Simulation summary

- orthorhombic In₃PSb₂ in Imm2, #44, (010) face, 13.4 Å slab: PBEsol electron affinity (EA) 4.2 eV
- trigonal Ga₃AlN₄ in P3m1, #156, (11-20) face, 7.9 Å slab: AM05 electron affinity (EA) 3.6 eV
- NaAgO in F-43m, (110) surface, 6.0 Å film: r²SCAN electron affinity (EA) 3.3 eV
- monoclinic SnGeSb₂Te₅ in Cm, #8, (010) face, 6.2 Å slab: r²SCAN electron affinity (EA) 3.8 eV
- ZrGeO4, (001) film, about 10 Å thick, with Se for the outermost O: AM05 electron affinity (EA) 4.4 eV
- rhombohedral Al₄C₃ in R-3m, #166, (10-11) face, 11.5 Å slab: PBE electron affinity (EA) 2.8 eV
- monoclinic Bi₄S₃Se₃ in Pm, #6, 2D sheet, 1 monolayer: PBE0@PBE electron affinity (EA) 3.8 eV
- tetragonal HfZrO₄ in I4₁/a, #88, (110) face, 7.1 Å slab: PBE electron affinity (EA) 2.2 eV
- rhombohedral KInS₂ in R-3m, #166, (11-20) face, 3.9 Å slab: PBEsol electron affinity (EA) 2.7 eV
- CsAuBr₃ perovskite in I4/mmm, #139, (100) face, 11.9 Å slab: PBE electron affinity (EA) 5.2 eV
- Sn₂Pt₂Se₃S₅, 2D sheet: PBEsol (remark: doubtful) electron affinity (EA) 4.8 eV
- zinc-blende GaP, (110) face, 15.6 Å slab: r²SCAN electron affinity (EA) 4.1 eV; vs experimental value: electron affinity = 3.45 eV (single crystal, (110) face, cleaved surface, approximate preliminary value, photoemission)